Compound  Case  Functional  Remark  Infrared intensity (per cell, field normal to the surface) [km/mol]
low-cristobalite SiO2(101) (single-silanol coverage: 4.9 nm⁻²)  band of the C-O stretch of CO bonded to Ru (the higher in wavenumber of 2 such; one mode per cell) at the reacting site after the step Ru(chd)(CO)3 → Ru(chd)(CO)2* + CO (chd = 1,3-cyclohexadiene), supercell cross-section 1.6 nm²  GGA-PBEsol  not checked against measurements; the product may have lower forms  89